MoO₂* → MoO* + O* on Si-terminated Mo₃Si(110) with 14.8 Si/nm² preadsorbed, periodic surface cell of 1.35 square nanometres by RPBE//rev-vdW-DF2 (remark: the layer has a lower arrangement that the search missed; the saddle has no imaginary mode on a rigid slab; the surface itself rearranges; a lower path, on which other bonds change too, may exist; the barrier may be too low, as DFT didn't follow the whole path) => transition-state destabilization relative to the clean surface, both energies referenced to the gas (positive = less stable) -0.30 eV
diamond(111), with one H on each top C atom, after adsorbing 2.3 H per nm², in-plane supercell area: 0.88 nm2 by r²SCAN+rVV10 (remark: a rebuilt layer, which a real surface needn't reach) => Q_Bader (mean, before modification) of surface C that ends up bonded to 1 added H 0.01 e, mean QTAIM (Bader) atomic charge of surface C in the modified surface, 1 added H attached 0.01 e, pre-modification average C–C back-bond distance (bonds that remain unbroken) at surface C sites that bind 1 added H 1.536 Å, mean interatomic distance along intact C–C back bonds in the modified surface, for surface C binding 1 added H 1.549 Å
F_O defect in a-In-Ga-O (In/Ga = 1/1), mean over 3 sites with 2 In + 1 Ga around the defect's anion by HSE06 (remark: a learned potential made the glass; not checked against measurements; a lower hop is often missed; one hop doesn't show how mobile it is) => lowest barrier to a single site-to-site hop of F, q = +1 0.91 eV
dissociation of adsorbed Mo(PF₃)₅ into adsorbed Mo(PF₃)₄ and PF₃ on the (110) surface of tetragonal MoSi₂, Mo/Si-terminated by r²SCAN+rVV10//rev-vdW-DF2 (remark: this method puts whole depositions too far uphill) => ΔrE for separately adsorbed species -2.23 eV
N vacancy close to the Si₃N₄/Al₀.₂₅Ga₀.₇₅N interface for the two polar orientations of Al₀.₂₅Ga₀.₇₅N, site 1.4 Å inside Al₀.₂₅Ga₀.₇₅N from interface 1, where the metal face (0001) of Al₀.₂₅Ga₀.₇₅N meets Si₃N₄, with 4 Ga nearest neighbours by r2SCAN (remark: one site in one model; the same calculation in HSE06 missed its lab check) => thermodynamic charge transition level ε(+3/+1) referenced to the Al₀.₂₅Ga₀.₇₅N valence band maximum 0.09 eV, thermodynamic charge transition level ε(+1/0) referenced to the Al₀.₂₅Ga₀.₇₅N valence band maximum 2.60 eV, thermodynamic charge transition level ε(0/-1) referenced to the Al₀.₂₅Ga₀.₇₅N valence band maximum 2.90 eV
Ga-site-doped GaP (F-43m) with 3.9×10²⁰ Ge atoms per cm³ (1.56% of that sublattice), non-SOC calculation, ordered array of neutral impurities, host at its undoped r2SCAN lattice constants by LAK on r²SCAN geometries (remark: not checked against measurements; its carriers are neither clearly free nor bound) => energy shift of the top of the valence band on doping, with the cores of the host atoms lined up -0.017 eV, unfolded spectral weight of the valence band maximum 100 %, Ge-projected weight of the valence-band edge 0.2 %, Ev(minority spin) − Ev(majority spin) 0.001 eV
entrance-channel complex of the gas-phase Ta(CH₃)₃Cl₂ + H → Ta(CH₂)(CH₃)₂Cl₂ + H₂ abstraction, 2S+1 = 2 by PW6B95-D3(BJ)//ωB97X-D3(BJ) (remark: not checked against measurements) => enthalpy relative to the separated reactants at 298 K -1.2 kJ/mol
*HCOOH → *CHOH + *O on C₂H₅*-precovered Ru(0001), 4.9 C₂H₅* nm⁻², periodic surface cell of 1.02 square nanometres by rev-vdW-DF2 (remark: not checked against measurements; the layer rearranges into a higher form than its reference, and a lower one may exist; an adsorbed state may be short-lived; the layer has a lower arrangement that the search missed; the search may have missed a lower arrangement of the layer) => ΔrE for separately adsorbed species -0.36 eV
Ti–O bond cleavage in Ti(OH)₃-OTi(OH)₃ (a cluster model of TiO₂) by OH⁻ in aqueous solution, 1 M etchant, no further explicit water, hydrolysis by PBE0-D3(BJ)/SMD//B3LYP-D4 (remark: this method missed its lab check; includes the metal's uptake of water; the metal may hold too few waters; with so few waters the separated reactants lie too high, so the etchant seems too reactive; forms with a further bridge, which can be much lower, were left out) => free energy of the pre-reaction complex with respect to the isolated reactants at 25 °C -94.2 kJ/mol, transition-state Gibbs energy with respect to the separated reactants (Ti–O scission, 25 °C) -55.9 kJ/mol, ΔG(separated reactants → product complex) at 25 °C -72.8 kJ/mol
InGaZnO4 [P2/m], W on In's site next to a vacancy of In, Ga and Zn ordered in rows, charge -1, spin 1/2, on the In site with 6 O at a mean 2.19 Å and the In site with 6 O at a mean 2.19 Å, about C1 symmetry, nucleus: O with 1 W at 2.03 Å, 1 Zn at 2.03 Å and 2 In at 2.21 to 2.22 Å, 2.03 Å from the atom with the most spin by r²SCAN on HSE06 geometries (remark: sensitive to the k-mesh; in a test radical the isotropic part was over 25% off the all-electron value) => a_iso(¹⁷O) -12.0 MHz, anisotropic ¹⁷O hyperfine coupling constant b (A∥ = a + 2b) -3.89 MHz
amorphous oxide with a metal composition of In:Ga:Zn = 1:4:1, Ga atom (with a share of the trapped electrons; neighbours O at 1.86, 1.93 and 2.08 Å; nearest metal Ga at 2.42 Å; 3.12 Å from the defect) at an O vacancy holding one H (charge -1; as H on metal; the missing O was bonded to 2 Ga; nearest metals Ga at 1.9 Å, Ga at 2.3 Å, Zn at 2.6 Å, Ga at 2.9 Å and Zn at 3.0 Å) by HSE06 ΔSCF on r²SCAN geometries (remark: not checked against measurements; a learned potential made the glass; metals trap two of the electrons, and in HSE06 such forms are almost never as stable as charge +1; without the cell's charged background, about 0.2 eV higher per unit of positive charge) => ΔBE(Ga 2p) relative to the Ga mean in the defect-free film -0.18 eV
bare Ta(110) facet, reaction SiH3(NiPr2) → SiH3* + NiPr2* (dissociative adsorption), 1.23 nm² simulation cell by r²SCAN+rVV10 (remark: not checked against measurements; other bonds change too) => overall reaction energy, from the separated reactants to the product -4.47 eV
elementary step CH₃NH₂* → CH₂NH₂* + H* on the Al/Cu-terminated θ-CuAl₂(101) surface by RPBE//rev-vdW-DF2 (remark: not checked against measurements) => ΔrE for separately adsorbed species 0.54 eV
Ge at the coincidence interface of Cu(111) with Ta-terminated WC-type TaN(0001), one solute atom per 0.66 nm², matched at 4:3 surface cells, rotated by 30°, TaN strained by -0.6% and -0.6% by r2SCAN (remark: not checked against measurements; an idealized interface, with no sites tried inside the TaN; the host has moments that may be an artifact; the conductor would break within itself first) => surface segregation energy E_seg^surf relative to substitution in bulk Cu, solute on the TaN fracture surface (negative if bound) -1.13 eV
amorphous oxide with a metal composition of In:Ga:Zn = 2:3:1, O atom (of a hydroxyl; neighbours Ga at 2.10 Å (which has 6 O), In at 2.29 Å (6 O), Zn at 2.32 Å (5 O); H at 0.989 Å; 0.99 Å from the defect) at interstitial H (charge +1; as a hydroxyl; nearest metals Ga at 2.5 Å, Zn at 2.6 Å, Zn at 2.8 Å, In at 2.9 Å and In at 2.9 Å) by r2SCAN (remark: not checked against measurements; a learned potential made the glass; without the cell's charged background, about 0.2 eV higher per unit of positive charge; with the core hole its sign may differ) => initial-state O 1s core-level binding energy shift relative to the O average in the defect-free film 0.50 eV, initial-state O 1s core-level shift (CLS) from the same atom's binding energy in the pristine structure 1.23 eV
O diffusion along the Ir(111)/N-terminated WC-type TaN(0001) coincidence interface, 16:13 coincidence cell, rotation angle 13.9°, TaN strained by 2.7% and 2.7% by PBEsol (remark: the same calculation in r2SCAN missed its lab check; an idealized interface; metastable, as the host can rebuild around the defect; some host atoms leave their sites in the lowest form) => Ea along [1̄01], with any defect formation energy included 1.84 eV, Ea along [12̄1], with any defect formation energy included 1.84 eV, activation energy in the easiest direction minus the bulk value -0.81 eV, segregation-corrected activation energy difference, Qgb + E_seg − Q_bulk (easiest direction) -3.28 eV